With HSE06 on r2SCAN geometries, we obtain for an O atom (bonded to 4 Zn at 1.89 to 2.09 Å) in amorphous 5:1:6 indium-gallium-zinc oxide (defect-free, quenched sample 3) (remark: such values missed their lab check; a learned potential made the glass) a nuclear quadrupole coupling constant C_Q of ¹⁷O of -2.89 MHz.

Calculations on an O atom (bonded to 2 In and 2 Zn; 3.07 Å from the defect) at an O vacancy holding one H (charge +1; as H on metal; the missing O was bonded to 3 In and 1 Zn; nearest metals Zn at 1.6 Å, In at 2.1 Å, In at 2.6 Å, Zn at 3.0 Å and In at 3.0 Å) in amorphous 5:1:3 indium-gallium-zinc oxide with HSE06 on r2SCAN geometries (remark: such values missed their lab check; a learned potential made the glass) yield a nuclear quadrupole coupling constant C_Q of ¹⁷O of -2.66 MHz.